First-principles data

Sn2Pb6Se5Te2S (Pm) was studied in PBEsol, where its ΔH_mix relative to Sn2Pb6Se5Te3 (Pm) and Sn2Pb6Se5S3 (Pm) equals 13.97 meV per atom.